{"compound": "La4Po3Te", "space_group": "#221", "method": "r2SCAN", "volume per atom [Å3/atom]": 36}